Computed values

When ZnCd5Se3Te3 (Pm) is calculated with SevenNet-0 (machine-learned potential), the modulus of rigidity (Hill average) is 11.48 GPa, the Hill-averaged Young's modulus is 31.36 GPa, the isotropic Poisson ratio (VRH) is 0.365, the polycrystalline longitudinal sound velocity is 3.161 km s⁻¹, the polycrystalline shear wave velocity is 1.457 km s⁻¹ and the elastic-constant Debye temperature T<sub>D</sub> is 154.1 K.
We ran SevenNet-0 (machine-learned potential) on SnY<sub>4</sub>PTe<sub>2</sub> (P2/m) and found that its modulus of rigidity (Hill average) is 26.37 GPa, its Hill-averaged Young's modulus is 69.41 GPa, its isotropic Poisson ratio (VRH) is 0.316, its polycrystalline longitudinal sound velocity is 4.175 km s⁻¹, its polycrystalline shear wave velocity is 2.165 km s⁻¹ and its elastic-constant Debye temperature T<sub>D</sub> is 237.4 K.
We ran PBEsol on Th2ZrO6 (P-3m1) and found that its modulus of rigidity (Hill average) is 96.32 GPa, its Hill-averaged Young's modulus is 250.8 GPa, its elastic constant C<sub>11</sub> is 329.1 GPa, its elastic constant C<sub>12</sub> is 147.8 GPa and its elastic constant C<sub>13</sub> is 159.0 GPa.
We ran PBEsol on Hg2Be4Se3Te3 (P3m1) and found that its modulus of rigidity (Hill average) is 25.97 GPa, its Hill-averaged Young's modulus is 67.59 GPa, its elastic constant C<sub>11</sub> is 86.78 GPa, its elastic constant C<sub>12</sub> is 35.32 GPa, its elastic constant C<sub>13</sub> is 37.00 GPa and its elastic constant C<sub>33</sub> is 125.8 GPa.
We ran MACE-MPA-0 (machine-learned potential) on Al<sub>3</sub>RhTi<sub>2</sub> (Cmmm) and found that its modulus of rigidity (Hill average) is 61.97 GPa, its Hill-averaged Young's modulus is 162.4 GPa, its isotropic Poisson ratio (VRH) is 0.310, its polycrystalline longitudinal sound velocity is 6.658 km s⁻¹, its polycrystalline shear wave velocity is 3.493 km s⁻¹ and its elastic-constant Debye temperature T<sub>D</sub> is 469.2 K.
When InNiTlF<sub>6</sub> (P312) is calculated with r2SCAN, the modulus of rigidity (Hill average) is 13.51 GPa, the Hill-averaged Young's modulus is 36.44 GPa, the elastic constant C<sub>11</sub> is 76.27 GPa, the elastic constant C<sub>12</sub> is 45.68 GPa, the elastic constant C<sub>13</sub> is 28.16 GPa and the elastic constant C<sub>33</sub> is 38.98 GPa.
When ZnFe<sub>5</sub>Mn<sub>2</sub> (I4/mmm) is calculated with MACE-MPA-0 (machine-learned potential), the modulus of rigidity (Hill average) is 68.43 GPa, the Hill-averaged Young's modulus is 177.1 GPa, the elastic constant C<sub>11</sub> is 180.9 GPa, the elastic constant C<sub>12</sub> is 115.4 GPa, the elastic constant C<sub>13</sub> is 126.4 GPa and the elastic constant C<sub>33</sub> is 197.2 GPa.
We ran PBEsol on WTl<sub>4</sub>O<sub>5</sub> (I4) and found that its modulus of rigidity (Hill average) is 22.91 GPa, its Hill-averaged Young's modulus is 59.31 GPa, its elastic constant C<sub>11</sub> is 75.41 GPa, its elastic constant C<sub>12</sub> is 21.37 GPa and its elastic constant C<sub>13</sub> is 40.15 GPa.
We ran SevenNet-0 (machine-learned potential) on AuCu4NiSn2 (Amm2) and found that its modulus of rigidity (Hill average) is 19.66 GPa, its Hill-averaged Young's modulus is 56.04 GPa, its isotropic Poisson ratio (VRH) is 0.425, its polycrystalline longitudinal sound velocity is 3.821 km s⁻¹, its polycrystalline shear wave velocity is 1.380 km s⁻¹ and its elastic-constant Debye temperature T<sub>D</sub> is 189.1 K.
When Al<sub>2</sub>In<sub>2</sub>Sc<sub>3</sub>N<sub>7</sub> (R3m) is calculated with PET-OMAD-S (machine-learned potential), the modulus of rigidity (Hill average) is 129.3 GPa, the Hill-averaged Young's modulus is 319.0 GPa, the elastic constant C<sub>11</sub> is 392.9 GPa, the elastic constant C<sub>12</sub> is 121.8 GPa, the elastic constant C<sub>13</sub> is 87.36 GPa and the elastic constant C<sub>33</sub> is 419.4 GPa.
When InPd<sub>6</sub>Mn (Cmcm) is calculated with MACE-MPA-0 (machine-learned potential), the modulus of rigidity (Hill average) is 47.68 GPa, the Hill-averaged Young's modulus is 128.1 GPa, the largest normal-mode wavenumber at the simulation cell's Brillouin-zone center is 200.5 1/cm, the total energy with respect to the I4mm-ordered phase is 3.955 meV per atom, the isotropic Poisson ratio (VRH) is 0.343 and the polycrystalline longitudinal sound velocity is 4.365 km s⁻¹.
When Pb3SeO6 (R-3) is calculated with SevenNet-l3i5 (machine-learned potential), the modulus of rigidity (Hill average) is 24.03 GPa, the Hill-averaged Young's modulus is 64.68 GPa, the elastic constant C<sub>11</sub> is 103.3 GPa, the elastic constant C<sub>12</sub> is 61.84 GPa, the elastic constant C<sub>13</sub> is 47.29 GPa and the elastic constant C<sub>33</sub> is 110.9 GPa.